DFT results

gaseous BeMe, name: methylberyllium by ωB97M-V//ωB97X-D3(BJ) → Be 2s AO contribution to the excess-electron MO (optimized anion) 64 %, C 2s AO contribution to the excess-electron MO (optimized anion) 6 %, C 2p AO contribution to the excess-electron MO (optimized anion) 6 %, fraction of the excess-electron orbital not spanned by the occupied free-atom shells at the anion equilibrium geometry 24 %, root-mean-square (RMS) radius of the orbital occupied by the extra electron in the geometry-optimized anion 2.4 Å